1. Ca2OsIO6 (C2/m): r2SCAN shifted to the HSE06 gap principal refractive index at 589 nm (15° from a) 1.98, RI at 589 nm (44° from the c axis) 2.30, refractive index for 589 nm light polarised parallel to the b-axis 3.01